Simulation summary

When an O atom (bonded to 2 In, 1 Ga and 1 Zn; 2.51 Å from the defect) at interstitial H (charge -1; as H on metal; nearest metals In at 1.9 Å, In at 2.1 Å, In at 2.8 Å, In at 2.8 Å and Zn at 2.9 Å) in low-density a-InGaZnO4 (ρ = 4.75 g/cm³) is calculated with DFT-r2SCAN (remark: such values missed their lab check; a learned potential made the glass; the structure isn't a minimum in HSE06; usually not the lowest form at this charge), the C_Q (e²qQ/h) of ¹⁷O is 2.90 MHz and the ηQ is 0.76.